Q: What does MACE-MPA-0 (machine-learned potential) give for In_Bi in tetragonal BiGaNi5 (P4/mmm) (1 out of 4)?
A: The substitution energy is -0.26 eV.

Q: What does optPBE-vdW give for tetragonal GaPd2Y3 (P4/mmm)?
A: The density of states within about 0.4 eV of the Fermi level is 0.622 states/eV per atom.